homogeneous gas-phase protolytic reaction between AlH(CH₃)₂ and N₂H₄ producing Al(NH₂NH)(CH₃)₂ and H₂ / PBE0-D3(BJ)//ωB97X-D3(BJ) / enthalpy of reaction at 298 K -84.0 kJ mol⁻¹
bimolecular gas-phase exchange GeH₄ + Zn(C₂H₅)₂ → GeH₃CH₂CH₃ + ZnH(C₂H₅) / CCSD(T)//ωB97X-D3(BJ) (remark: not checked against measurements) / enthalpy of reaction at 298 K -4.8 kJ mol⁻¹
gas-phase reaction SiH3(NiPr2) → SiH4 + iPrN=CMe2 / ωB97M-V//PBE0-D3(BJ) (remark: not checked against measurements) / reaction enthalpy at 298 K 107.8 kJ mol⁻¹ / Gibbs energy change on reaction at 298 K and 1 bar 61 kJ mol⁻¹ / Gibbs energy change on reaction at 500 K and 1 bar 29 kJ mol⁻¹ / Gibbs energy change on reaction at 700 K and 1 bar -2 kJ mol⁻¹
homogeneous gas-phase protolytic reaction between Al(CH₃)₂Cl and CH₃OH producing Al(CH₃O)(CH₃)Cl and CH₄ / PBE0-D3(BJ)//ωB97X-D3(BJ) / enthalpy of reaction at 298 K -133.5 kJ mol⁻¹
the gas-phase reaction BHI2 → BI2 + H / rev-vdW-DF2//PBE0-D3(BJ) (remark: not checked against measurements) / reaction enthalpy at 298 K 413.3 kJ mol⁻¹
gas-phase reaction CH3N(CH3)CHO → CH3N(CH2)CHO + H / ωB97M-V//PBE0-D3(BJ) (remark: not checked against measurements) / reaction enthalpy at 298 K 388.3 kJ mol⁻¹
gas-phase reaction FeCp2 + HF → FeCpF + CpH / ωB97M-V//PBE0-D3(BJ) (remark: not checked against measurements; unsure, as CCSD(T) disagrees) / reaction enthalpy at 298 K 66.9 kJ mol⁻¹ / Gibbs energy change on reaction at 298 K and 1 bar 35 kJ mol⁻¹ / Gibbs energy change on reaction at 500 K and 1 bar 15 kJ mol⁻¹ / Gibbs energy change on reaction at 700 K and 1 bar -5 kJ mol⁻¹
gas-phase reaction Nb(OMe)5 → NbH(OMe)4 + HCHO / ωB97M(2)//PBE0-D3(BJ) (remark: not checked against measurements) / reaction enthalpy at 298 K 207.0 kJ mol⁻¹
the gas-phase reaction WCp2H2 + H2O → WCp2H(OH) + H2 / ωB97M(2)//PBE0-D3(BJ) (remark: not checked against measurements) / reaction enthalpy at 298 K 33.6 kJ mol⁻¹
gas-phase reaction Mo(C6H6)(CO)3 → Mo(C6H6)(CO)2 + CO / r²SCAN-D4//PBE0-D3(BJ) (remark: the same calculation in ωB97M-V missed its lab check) / reaction enthalpy at 298 K 241.8 kJ mol⁻¹
gas-phase reaction Ru(CH3)Cp(CO)2 → RuCp(CO)2 + CH3 / rev-vdW-DF2//PBE0-D3(BJ) (remark: not checked against measurements) / reaction enthalpy at 298 K 238.2 kJ mol⁻¹
the gas-phase reaction cyclo[C(CH3)CH2CH2CH2CH2CH] → cyclo[C(CH3)CH2CH2CH2CHCH] + H / r²SCAN+rVV10//PBE0-D3(BJ) (remark: not checked against measurements) / reaction enthalpy at 298 K 319.5 kJ mol⁻¹